DFT results

Ba₂Nb₅O₉ (P4/mmm), calcium replacing barium (Ca_Ba), site fraction 1/4
functional: PBEsol
substitution energy: 0.9 eV

YAsSe (Pnma), (010) surface plane, 7.7 Å thick film
functional: r2SCAN
ionization energy: 5.0 eV

wolframite-type ScNbO₄ (P2/c), lead replacing niobium (Pb_Nb), site fraction 1/4
functional: r²SCAN+rVV10
net spin moment of the cell: 1 μB
largest spin moment on one atom: 0.151 μB

monoclinic ZrO2 (P21/c), (001) surface, 5.2 Å film
functional: PBEsol
ionization energy: 7.1 eV

Pd2CuAl (I4/mmm), (100) surface, 6.0 Å film
functional: PET-MAD-S 1.6 (machine-learned potential)
surface energy: 1.7 J/m2

ordered Cd₀.₂Zn₀.₈Se₀.₈Te₀.₂ (R3m), (112̄0) surface plane, 4.1 Å thick film
functional: SOGGA
electron affinity: 3.4 eV

YbPdPb (P6̄2m)
functional: OFR2
density of states within about 0.4 eV of the Fermi level: 0.468 states/eV per atom

Ta3NbSn2O12 (P1)
functional: PBEsol0+SOC
energy of mixing from Ta2SnO6 and Nb2SnO6 in the C2/c structure: -0.114 meV/atom

ScAlO₃ (P2₁/m), (010) surface plane, 6.5 Å thick film
functional: PBEsol
ionization energy: 5.5 eV

HfZr₃O (R3̄m)
functional: r2SCAN
lattice constant a: 6.415 Å
lattice constant c: 7.854 Å

ZrTiN (Pmn21), C substituting for N, 1 in 8
functional: r2SCAN
density of states within about 0.4 eV of the Fermi level: 0.506 states/eV per atom

CaAg2GeF8 (Cmmm), (010) surface, 11.4 Å film
functional: LDA
ionization energy: 6.5 eV

PtPd₂Cu₉ (P4/mmm), neutral copper vacancy defect (Vac_Cu) (site 3 of 4), 48 atoms per supercell
functional: r2SCAN
mean outward shift of the defect site's first shell of neighbours: -0.017 Å
largest shift of a host atom: 0.057 Å

K₂TiBr₄I₂ (C2/m)
functional: HSE06
volume: 37 Å³/atom

2H-BaNiO3 (P63/mmc), Sc substituting for Ba, 1 in 6
functional: BEEF-vdW
remark: doubtful: it includes the strain energy of another functional's geometry
substitution energy: 0.0 eV

ordered GaAs₀.₅Sb₀.₅ (Pmn2₁), zinc replacing gallium (Zn_Ga) (next to 1 As and 3 Sb), site fraction 1/16
functional: BEEF-vdW
calculated gap between filled and empty levels: 0.000 eV

Rb2WClBr5 (I4mm), neutral Br vacancy (site 1 of 2), 36-atom cell
functional: WC
remark: doubtful: a missing or small moment may come from starting with too little spin, or none
density of states within about 0.4 eV of the Fermi level: 0.849 states/eV per atom

hexagonal GeSb₄Te₇ (P3̄m1), titanium replacing germanium (Ti_Ge), site fraction 1/4
functional: vdW-DF
remark: doubtful: the moment doesn't fit the electron count, so bands are partly filled on this k-mesh
calculated widest gap near the Fermi level: 0.316 eV
calculated gap between filled and empty levels: 0.000 eV
measured: GeSb4Te7 (amorphous): optical gap 0.5 eV (film, optical transmission)

IrAl6Si2 (P-62m), (10-10) surface, 11.5 Å film
functional: r²SCAN+SOC
calculated band gap: 0.0 eV

Sr₄Ag (Fdd2)
functional: PBEsol
density of states within about 0.2 eV of the Fermi level: 0.918 states/eV per atom

ScTaC₂ (Pmmn), boron replacing carbon (B_C) (next to 2 Sc and 4 Ta), dopant: B, 25%
functional: LDA
density of states within about 0.4 eV of the Fermi level: 0.273 states/eV per atom

Sc₂PdAu (P4/mmm), neutral gold-on-scandium antisite (Au_Sc), 32 atoms per supercell
functional: HISS
density of states within about 0.4 eV of the Fermi level: 0.472 states/eV per atom

Mg₃S₂Se (Cc), (010) surface plane, 18.3 Å thick film
functional: HSE06
surface energy: 0.5 J/m2

Sc₂Au₃Ag (P4mm), (110) surface plane, 12.4 Å thick film
functional: r2SCAN
mean distance to the nearest neighbour: 2.839 Å
distance between the film's outermost nuclei: 10.08 Å
shortest distance between two atoms: 2.802 Å

Mn3Co3Si2 (R3m), (11-20) surface, 5.9 Å film
functional: HSE03
net magnetic moment: 2.0 μB/atom

CaPuO₄ (R3̄m), neutral oxygen vacancy defect (Vac_O) (10-fold site), pure-element reservoirs, 24-atom supercell
functional: MACE-MPA-0 (machine-learned potential)
formation energy: 0.3 eV

RhAlCl6, Ni substituting for Rh in a sheet, 1 in 4
functional: HSE06
remark: doubtful: it includes the strain energy of another functional's geometry
substitution energy: 0.8 eV

K₂NaInP₂ (C2/c), selenium replacing phosphorus (Se_P), site fraction 1/8
functional: MGGAC
remark: doubtful: the moment doesn't fit the electron count, so bands are partly filled on this k-mesh
calculated widest gap near the Fermi level: 1.926 eV
calculated gap between filled and empty levels: 0.000 eV

Y4Zn3Sn (R-3m), (10-10) surface, 4.4 Å film
functional: r2SCAN
density of states within about 0.2 eV of the Fermi level: 0.830 states/eV per atom

Ru₅Ir₆Co (Immm), (001) surface plane, 11.3 Å thick film
functional: PBEsol
work function: 5.4 eV

CoPt₃Cu₂ (Pmm2), (110) surface plane, 8.7 Å thick film
functional: HSE06
work function: 5.2 eV

W₅Ta₂Mo₂ (Immm)
functional: MACE-MPA-0 (machine-learned potential)
volume: 16 Å³/atom